First-principles data

CCSD(T)//ωB97X-D3(BJ) gives the I-loss channel forming CCl⁻ in DEA to gaseous CClI (remark: not checked against measurements) an E_th (thermochemical, 0 K) of 0.74 eV.
transition-state theory on HSE06-D3(BJ)//r2SCAN+rVV10 with a ωB97M-V cluster correction gives the reaction SiH4(g) → SiH3* + H* (dissociative adsorption) at the two atoms of one dimer (bare Si and bare Si) on 2×1-reconstructed Si(001), otherwise H-terminated (2.36 nm² surface cell) (remark: r2SCAN+rVV10 missed its lab check on barriers) a log10 of the rate in s⁻¹ per unoccupied site for gas-phase reactant at 1 Torr crossing the barrier at 400 °C of 2.6, a log10 of the rate in s⁻¹ per unoccupied site for gas-phase reactant at 1 Torr crossing the barrier at 600 °C of 2.7, a log10 of the rate in s⁻¹ per unoccupied site for gas-phase reactant at 1 Torr crossing the barrier at 800 °C of 2.8, a log10 of the rate in s⁻¹ per unoccupied site for gas-phase reactant at 1 Torr crossing the barrier at 1000 °C of 2.9, a log10(k/s⁻¹) from the adsorbed state at 400 °C of 9.5 and a log10(k/s⁻¹) from the adsorbed state at 600 °C of 10.1.
r2SCAN predicts that migration of the argon interstitial in Al₃Sc in Pm3̄m (at the highest saddle point of the 3D migration path, Ar with 3 Al and 2 Sc neighbors and host Al off-site, while at the energy minimum Ar displaces one Al and sits on its site) has a ħω of Ar (softer of two modes perpendicular to the path, fixed host) of 33 meV and a ħω of Ar (stiffer of two modes perpendicular to the path, fixed host) of 37 meV.
r2SCAN+rVV10 predicts that rutile TiO₂–SnO₂ with (001) superlattice ordering (5 and 1 cation planes in turn, stress-free, space group Cmcm) (remark: not checked against measurements; the rutile cell can't hold a distortion that may lower it) has an O contribution to the valence band maximum of 0.98, a Ti character of the CBM of 0.92 and an O character of the CBM of 0.05.